First-principles data

Within LDA, a sheet of ZrSnSe4 (Cmc21) (3 layers) is found to have an E_vac − E_CBM of 4.58 eV.

A sheet of rhombohedral MnS2 (R-3m) (1L) was studied in r²SCAN+rVV10, where its E_vac − E_CBM equals 5.44 eV.

the (010) monoclinic SrV2O6 surface (C2/m) (5.4 Å thick film) was studied in MS0, where its E_vac − E_CBM equals 4.10 eV.

Within HSE06, neutral antisite Se on the Te sublattice (3-fold site) in a sheet of Te2Se (48 atoms per supercell) (remark: doubtful) is found to have an E_vac − E_CBM of 4.96 eV.

Within r²SCAN, the (100) tetragonal ordered CuIn0.5Al0.5S2 surface (I-42m) (13.5 Å thick film) is found to have an E_vac − E_CBM of 4.09 eV.

the (101) tetragonal LaNbO4 surface (I4_1/a) (9.7 Å thick film) was studied in r²SCAN+rVV10+SOC, where its E_vac − E_CBM equals 0.91 eV.

Within LDA, a (100) film of Na2Tl3Br5 (slab thickness of about 13 Å, indexed in the ordered cell, Tl atoms nearest the surface replaced with Ag) is found to have an E_vac − E_CBM of 4.25 eV.

A sheet of monoclinic Sb3AsS6 (P2_1/m) (1L) was studied in r²SCAN+D3(BJ), where its E_vac − E_CBM equals 4.45 eV.

the (010) monoclinic ordered Mg0.5Hg0.5S surface (Cm) (8.2 Å thick film) was studied in PBEsol+D3, where its E_vac − E_CBM equals 4.36 eV.

Within PBEsol, the (100) surface of KCaBrI2 (P21/m) (17.5 Å film) is found to have an E_vac − E_CBM of 2.60 eV.

Within optB88-vdW, the (110) surface of Hg2SeTe (Pmn21) (8.0 Å film) is found to have an E_vac − E_CBM of 4.13 eV.

the (110) cubic MgCuP surface (F-43m) (4.1 Å thick film) was studied in TASK, where its E_vac − E_CBM equals 1.59 eV.

the (11-20) trigonal K2SiH6 surface (7.9 Å thick film) was studied in LDA, where its E_vac − E_CBM equals 2.58 eV.

Within LDA, the (001) orthorhombic Tl2Pd3Se4 surface (Fmmm) (12.0 Å thick film) is found to have an E_vac − E_CBM of 4.30 eV.

the (110) monoclinic In3Se2S2 surface (C2/m) (14.8 Å thick film) was studied in HSE06, where its E_vac − E_CBM equals 4.97 eV.

Within HSE06, the (11-20) corundum-type In2O3 surface (R-3c) (8.3 Å thick film) is found to have an E_vac − E_CBM of 5.44 eV. When In2O3 (Ia-3) is measured, the electron affinity is 4.5 eV.